Calculated properties

Task: estimate the DFT-HSE06 result for BiCdO2At (P21/m).
Answer: calculated band gap E_g 2.46 eV

Q: What does DFT-HSE06 give for Cu2SnTe3 (Imm2)?
A: The calculated band gap E_g is 0.10 eV.

Q: What does DFT-HSE06 give for AgHBr3 (P-1)?
A: The calculated band gap E_g is 2.32 eV.

Q: What does DFT-r2SCAN give for RaSrO2 (R-3m)?
A: The calculated band gap E_g is 2.92 eV.